Crystal; Case; Theory; Result
atomic I adsorbed on N-terminated ε-TaN(10-11); -; rev-vdW-DF2; "adsorption zero-point energy difference, adsorbed minus free state 0.01 eV; net charge of the adsorbed species by Bader analysis -0.48 e; Δφ on adsorption at 1.12 nm² per adsorbate 0.07 eV; highest harmonic wavenumber of the adsorbate 119 1/cm"
the third intermediate in the aqueous cleavage of the Sn-O bond of Sn(OH)3-OSi(OH)3 (a cluster model of a silicate of Sn) by HF2⁻; "3 further explicit waters, etchant at 1 mol/L, a path on which the metal first binds the new group; at this point: with the bond whole and a new group other than water on the metal"; ωB97M-V/SMD//B3LYP-D4; "Sn-O WBO (bond to leaving group) 0.28; IAO-derived charge of the tin center 2.01 e; IAO atomic charge on the departing O atom -0.88 e"